First-principles data

| crystal | system | functional | theoretical band gap [eV] |
|---|---|---|---|
| RbCuF3 | (100) thin film, thickness ≈ 12 Å, H substituted for the outermost F | DFT-LDA | 0.00 |